* hexagonal LaAuCd (P-62m): r2SCAN net magnetization 0.00 μB per atom
* cubic AlP (aluminum monophosphide) (Pm-3n): r2SCAN volume per atom 25.3 Å³ per atom
* triclinic SrBiCo$_2$O$_6$ (P1): r2SCAN volume per atom 11.3 Å³ per atom
* hexagonal Zr$_3$RhIr$_2$Sn$_3$ (P-62c): r2SCAN net magnetization 0.00 μB per atom
* hexagonal NaLa$_2$PS$_2$ (P6$_3$/mmc): r2SCAN volume per atom 26.9 Å³ per atom
* monoclinic LiCrV$_2$O$_4$ (C2/c): r2SCAN+U E$_{form}$ -2.26 eV/atom
* rhombohedral Ba$_3$Fe$_2$RuO$_9$ (R-3m): r2SCAN maximum local moment m$_{max}$ 3.79 μB, net magnetization 0.06 T, absolute DOS spin polarization at E$_F$ 21 %, energy of the lowest non-ferromagnetic order relative to the ferromagnetic state -94 meV per magnetic atom
* ZrNiAs (P-62m): r2SCAN net magnetization 0.00 μB per atom